* AlN(10-10) with 4.3 × 10¹⁴ OH cm⁻² replaced by Br, starting from one OH per top Al and one H per top N, reaction OH(surface) + 1/2 Br2(g) → Br(surface) + 1/2 O2(g) + 1/2 H2(g), 0.93 nm² supercell: rev-vdW-DF2//r2SCAN+rVV10 (remark: not checked against measurements; the starting surface has a lower form) ΔE_r averaged over coverage from 0 to this value 2.00 eV